Simulation summary

| formula | symmetry | system | method | remark | result |
|---|---|---|---|---|---|
| BH3(a) → BH2(a) + H(a) on the Mo(110) surface with a preadsorbed boron density of 23.2 atoms/nm² | - | periodic surface cell of 1.12 square nanometres | harmonic transition-state theory on RPBE//rev-vdW-DF2 | an adsorbed state may be short-lived | log10 of the reverse rate coefficient in s⁻¹ per surface site at 300 °C, for unit coverages of the reacting species 8.9 |
| W | Pm-3n, no. 223 | H bound to a monovacancy, energetically most favorable W site | r2SCAN+rVV10 on rescaled r2SCAN geometries | not checked against measurements | base-10 logarithm of the number of vacancies per host atom needed to bind half of the hydrogen atoms at 100 °C -13.7; base-10 logarithm of the number of vacancies per host atom needed to bind half of the hydrogen atoms at 400 °C -7.6; base-10 logarithm of the number of vacancies per host atom needed to bind half of the hydrogen atoms at 800 °C -4.8 |
| amorphous In-Ga-Zn-O (In:Ga:Zn = 5:1:6) | - | O atom (bonded to 1 In, 1 Ga and 2 Zn; 3.06 Å from the defect) at an O vacancy (charge 0; the missing O was bonded to 3 In and 1 Zn; nearest metals In at 1.5 Å, Zn at 1.8 Å, In at 2.3 Å, In at 2.9 Å and Zn at 3.3 Å) | r²SCAN | such values missed their lab check; a learned potential made the glass | C_Q (e²qQ/h) of ¹⁷O 4.26 MHz; asymmetry parameter of the nuclear quadrupole interaction 0.07 |
| (110) surface of niobium carrying 3.3 F per nm² on the terrace | - | etch step *NbF3 + *F → NbF4(g) (the Nb is an adatom, and takes F from the terrace), in-plane supercell area: 1.23 nm2 | rev-vdW-DF2//r2SCAN+rVV10 | not checked against measurements; the initial surface has a lower form | reaction energy to the adsorbed product in its most stable configuration found -0.19 eV |
| clean ruthenium (0001) surface | - | reaction Ru(dmbd)(CO)3 → C9H9O3Ru* + H* (by C-H scission; Ru(dmbd)(CO)3 = tricarbonyl(2,3-dimethylbutadiene)ruthenium) at a full inhibitor layer of pyridine (bound by pyridine → pyridine*; 2.5 per nm²), 1.57 nm² periodic slab model | r2SCAN+rVV10 | - | Bader charge on the reacting Ru atom in the transition state 0.12 e; Bader charge on the reacting C atom in the transition state -0.29 e; Bader charge on the reacting H atom in the transition state -0.03 e |
| InGaZnO4 (amorphous, low density, 5.53 g/cm³) | - | O atom (bonded to 1 In, 1 Ga and 1 Zn; 2.96 Å from the defect) at interstitial H (charge -1; as H on metal; nearest metals Zn at 1.6 Å, Ga at 2.0 Å, Zn at 3.0 Å, Zn at 3.1 Å and In at 3.2 Å) | LAK on r2SCAN geometries | such values missed their lab check; a learned potential made the glass; usually not the lowest form at this charge | C_Q (e²qQ/h) of ¹⁷O 4.61 MHz |
| A-type La2O3 | - | O vacancy (V_O), 4-fold La-coordinated O site, mean distance 2.39 Å, total magnetic moment 0 μB for q = +2 and 1 μB for q = +1, metastable configuration for q = +1 | HSE06 | such energies were too low in their lab check | vertical luminescence energy for conduction-band electron capture, initial defect charge +2 0.32 eV; Franck-Condon photoionization energy for electron release from charge +1 2.52 eV |
| rutile TiO2 with 2 Y for Ti and 1 O vacancy in 8 formula units | - | lowest arrangement found, (110) film clamped to the lattice of MoO2, space group C2, the ideal rutile cell's axes a ≤ b | PBEsol | not checked against measurements; the rutile cell is partly reconstructed; an anion lies between two sites, so this means little; functionals give different space groups; for one orientation of the dopants; undoped rutile TiO2 comes out much too soft; includes local shifts around the defects | average a-axis polar displacement of titanium atoms 0.098 Å; mean polar displacement Δ_Ti along b 0.098 Å; avg. Ti polar shift ∥ c 0.000 Å; formal-charge ionic polarization 9.5 μC cm⁻² |
| Mg(NH2) + Br channel of gas-phase MgBr(NH2) dissociation | - | - | r2SCAN-D4//ωB97X-D3(BJ) | not checked against measurements | 0 K bond dissociation energy 4.21 eV |
| zinc-blende GeSi | - | Zn interstitial (Zn_i), ordered approximant, zero net defect charge | HSE06 (partly with r2SCAN force constants) + T-matrix | not checked against measurements; from a small supercell, whose images affect the defect strongly; the real, disordered material conducts heat much less well | phonon frequency at the scattering resonance 2.2 THz |
| HfO2 in the polar orthorhombic Pca2_1 phase | - | epitaxially strained to the (101) plane of the polar phase at -2% biaxial strain, in its own lowest-energy orientation | r2SCAN+rVV10 | - | mean net Bader charge of Hf 2.73 e; mean net Bader charge of O -1.36 e |
| 2H-MoTe2 (P63/mmc) substitutionally doped with phosphorus to 5.4×10²⁰ cm⁻³ (2.08% of the tellurium sites) | - | layered bulk, neutral dopants in a periodic supercell, undoped r2SCAN+rVV10 lattice parameters, without SOC | r2SCAN on r2SCAN+rVV10 geometries | not checked against measurements; its carriers are neither clearly free nor bound | calculated E_g between filled and empty bands (doped supercell, sampled k-points) 0.101 eV |
| the gas-phase dissociative electron attachment e⁻ + FeOF → FeF⁻ + O | - | - | CCSD(T)//ωB97X-D3(BJ) | not checked against measurements; some of this molecule's thresholds have a large triples correction; a ground state's spin is unsure | 0 K thermochemical limit for the reaction 3.19 eV |
| gas-phase reaction ScBr → Sc + Br | - | - | PBE0-D3(BJ) | a ground state's spin is unsure | Sc-Br internuclear distance to the outgoing ligand in the undissociated reactant 2.406 Å; cumulative Wiberg-Mayer bond order of the leaving ligand to the remaining fragment 1.03; relaxed bond force constant k_relaxed for the bond that dissociates 173 N/m; QTAIM charge of the leaving ligand in the reactant -0.70 e; vertical electronic dissociation energy (unrelaxed fragments) 399 kJ mol⁻¹ |
| gas-phase ion-pair dissociation e⁻ + MnBr(CO)2 → Mn(CO)2⁺ + Br⁻ + e⁻ | - | - | PBE0-D3(BJ)//ωB97X-D3(BJ) | not checked against measurements | 0 K thermochemical limit for the reaction 6.96 eV |
| neutral H atom interacting with a neutral Ir atom in vacuum | - | lowest-lying state found, measured from the free-atom dissociation limit | scalar-relativistic LDA | not checked against measurements; lacks spin-orbit coupling, which matters here | interatomic potential energy U(r) at r = 1 Å 3.948 eV; interatomic potential energy U(r) at r = 1.1 Å 0.191 eV; interatomic potential energy U(r) at r = 1.2 Å -2.019 eV; interatomic potential energy U(r) at r = 1.3 Å -3.253 eV |
| CH3CH(CH2)CH3(ads) on CoAl(110), mixed Al–Co termination | - | periodic surface cell of 0.91 square nanometres | r2SCAN+rVV10//rev-vdW-DF2 | not checked against measurements; the slab's lower magnetic state isn't used | adsorbate formation energy averaged over the layer, 1.1 nm⁻², with chemical potentials set by CH4(g) and H2(g) 2.10 eV; adsorbate formation energy averaged over the layer, 2.2 nm⁻², with chemical potentials set by CH4(g) and H2(g) 2.09 eV; adsorbate formation energy averaged over the layer, 3.3 nm⁻², with chemical potentials set by CH4(g) and H2(g) 2.12 eV; adsorbate formation energy averaged over the layer, 4.4 nm⁻², with chemical potentials set by CH4(g) and H2(g) 2.15 eV; adsorbate formation energy averaged over the layer, 5.5 nm⁻², with chemical potentials set by CH4(g) and H2(g) 2.83 eV |
| clean copper (111) surface | - | reaction SiMe(NMe2)3 → SiMe(NMe2)2* + NMe2* (SiMe(NMe2)3 = tris(dimethylamino)(methyl)silane), 0.88 nm² periodic slab model | optB88-vdW//r2SCAN+rVV10 | r2SCAN+rVV10 missed its lab check on barriers; crowded by its periodic images | activation barrier from the adsorbed state 1.58 eV; ΔE‡ relative to the separated reactants 0.80 eV |
| gaseous NiCl2(py) | - | name: dichloro(pyridine)nickel | binary-encounter-Bethe (BEB) theory on Hartree-Fock orbitals with an ωB97M-V threshold | not checked against measurements; Hartree-Fock's electronic state may differ from DFT's | total EI cross section (70 eV) 19.8 Å²; total EI cross section (100 eV) 19.5 Å²; total EI cross section (200 eV) 15.9 Å²; total EI cross section (500 eV) 9.65 Å²; total EI cross section (1000 eV) 5.96 Å² |
| CH3C(O)CHCCHCH(ads) → CH3C(O)CHCCHC(ads) + H(ads) on the Ir(111) surface | - | - | harmonic transition-state theory on rev-vdW-DF2 | this method missed its lab check on barriers | log10(k_f/s⁻¹) at 200 °C 8.6; log10(k_f/s⁻¹) at 300 °C 9.4; log10(k_f/s⁻¹) at 400 °C 9.9; log10 of the reverse rate coefficient in s⁻¹ per surface site at 300 °C, for unit coverages of the reacting species 8.7 |
| GeSi3 | P-4m2, no. 115 | Si-site Gd (Gd_Si), chemically ordered alloy, 2g lattice site, coordination shell of 2 Si and 2 Ge with mean radius 2.38 Å | DD-RSH-CAM | a charge may not be stable; this method missed its lab check on levels | ZPL of the conduction-band-to-defect transition (initial charge state 0) 0.49 eV |
| polar orthorhombic (Pca21) Hf0.5Zr0.5O2 with Sc on 6.25% of the cation sites and compensating vacancies on 1.56% of the O sites | - | (111) film at +1% biaxial strain, one quasi-random Hf15Zr15Sc2O63 cell, single domain, axis 1 the long one and 3 along the polarization as counted from fluorite | r²SCAN | not checked against measurements | effective piezoelectric coefficient d33,f of a clamped film along the film normal -0.98 pm/V |
| the reaction CH2NH2* → CH2* + NH2* on Mo/Si-terminated tetragonal MoSi2(110) | - | - | rev-vdW-DF2 | this method missed its lab check | E_TS − E_IS, with the adsorbed reactant as initial state 1.19 eV |
| free-standing θ-Al2O3(100) slab (C2/m) with 6 cation layers | - | 3 H2O adsorbed per side per 33 Å², (2×1) surface unit cell, indices of the 11.8 × 2.9 × 5.6 Å bulk cell | r2SCAN+rVV10 | not checked against measurements | Δd_1,2/d_bulk (cation layers counted from the surface, average of both surfaces) 0.0 %; Δd_2,3/d_bulk (cation layers counted from the surface, average of both surfaces) -0.2 %; Δd_3,4/d_bulk (cation layers counted from the surface, average of both surfaces) 0.0 % |